largely disordered CdZn/amorphous HfO2 stack, with 7 O/nm² at the interface
functional: r²SCAN
remark: a learned potential made the glass; this method failed its lab check
gate electrode EWF: 4.755 eV